formula & space group & method & total energy with respect to the Imm2 configuration with 37% unlike-atom pairs [meV/atom] \\
\hline
Sc2InAl2N5 & C2/m & DFT-r2SCAN & -2.153 \\